crystal & system & functional & remark & energy of the crystal that it was cut from relative to the bulk monoclinic (P21/c) phase [meV per cation] \\
\hline
unsupported (101) nanosheet comprising 8 cationic layers of orthorhombic Pca21-Hf$_{0.5}$Zr$_{0.5}$O$_{2}$ & polar along c, Hf and Zr ordered in alternate layers, after adsorption of 1 HCl on each face of the 37 Å² cell & PBEsol on r²SCAN+rVV10 geometries & not checked against measurements & 55.2 \\
unsupported (101) nanosheet comprising 8 cationic layers of orthorhombic Pca21-HfO$_{2}$ & polar axis along c, 1 O per surface replaced by 2 Cl each, per 36 Å² cell & PBEsol on r²SCAN+rVV10 geometries & not checked against measurements & 60.0 \\